Simulation summary

Na2In3Br5 in C2/m | r²SCAN | mean Br–neighbor distance (6 nearest neighbors): 3.193 Å
KNaIn2Br4 in P2/m | HSE | mean Br–neighbor distance (6 nearest neighbors): 3.275 Å
Ca4TeSBr2 in P2/m | r²SCAN | mean Br–neighbor distance (6 nearest neighbors): 3.112 Å
CsRb2InBrCl3 in Pm | r²SCAN | mean Br–neighbor distance (6 nearest neighbors): 3.430 Å | mean Cl–neighbor distance (6 nearest neighbors): 3.359 Å